First-principles data

At the r2SCAN level, Hf3Ni2Os3B2 (space group Pmma, orthorhombic) shows a formation energy from the elements of -0.7 eV/atom.
At the rev-vdW-DF2 level, Ti2SCl2 (space group P-3m1, trigonal) (no spin) shows a formation energy from the elements of -1.6 eV/atom.
At the HSE06 level, Na3PO4 (space group I-42m, tetragonal) shows a formation energy from the elements of -2.2 eV/atom. Experimentally, Na3PO4 (P-421c) has a formation enthalpy of -460 kcal/mol (298 K).
According to r2SCAN, Ca2Fe3As4 (space group P2/c, monoclinic) has a formation energy from the elements of -0.6 eV/atom.
According to PBE, K3SbSe4 (space group R3c) has a formation energy from the elements of -0.9 eV/atom.
At the r²SCAN+U+rVV10 level, MnV3(OH)12 (space group P1, triclinic) shows a formation energy from the elements of -1.6 eV/atom.
At the r2SCAN level, Tl2CuNiCl6 (space group P4/mmm, tetragonal) shows a formation energy from the elements of -1.0 eV/atom.
At the r2SCAN level, Ba2CoH5 (space group I4mm, tetragonal) (no spin) shows a formation energy from the elements of -0.5 eV/atom.
According to r2SCAN, Sr2Mn2CuAs2O2 (space group I-4m2, tetragonal) has a formation energy from the elements of -1.6 eV/atom.
According to HSE06, KAu3Se2 (space group P-3m1, trigonal) has a formation energy from the elements of -0.5 eV/atom.
According to PBE, Mg2ZnF6 (space group I4_1/amd, tetragonal) has a formation energy from the elements of -3.1 eV/atom.
According to r2SCAN, Rb2PbCl2F4 (space group I4/mmm) has a formation energy from the elements of -2.3 eV/atom.
According to r2SCAN, Mn2CoIn (space group Imm2) has a formation energy from the elements of 0.0 eV/atom.
At the r²SCAN+rVV10 level, AgBiTe2 (space group P3m1, trigonal) shows a formation energy from the elements of -0.2 eV/atom.
According to r2SCAN, Gd2Os5Ga9 (space group I4/mmm, tetragonal) has a formation energy from the elements of -0.4 eV/atom.
At the r²SCAN+U level, CuFeF6 (space group R-3, rhombohedral) shows a formation energy from the elements of -2.2 eV/atom.
According to r²SCAN+U, Ni4MnCl10 (space group C2/m, monoclinic) has a formation energy from the elements of -1.2 eV/atom.
At the r²SCAN+rVV10 level, CuInP2Se6 (space group P31c, trigonal) shows a formation energy from the elements of -0.3 eV/atom.
According to r2SCAN, K2Mo2Br5Cl3 (space group C2) has a formation energy from the elements of -1.3 eV/atom.
According to r²SCAN+D4, SbSeOF7 (space group P1, triclinic) has a formation energy from the elements of -2.1 eV/atom.
According to r²SCAN+rVV10, K3BiBr6 (space group P21/c) has a formation energy from the elements of -1.5 eV/atom.
According to r2SCAN, RbAgF3 (space group Pm-3m, cubic) has a formation energy from the elements of -2.1 eV/atom.
At the r²SCAN+D4 level, GaSiTe (space group R-3m, rhombohedral) shows a formation energy from the elements of -0.3 eV/atom.
At the r2SCAN level, Sc2ON (space group I4_1/amd, tetragonal) shows a formation energy from the elements of -2.8 eV/atom.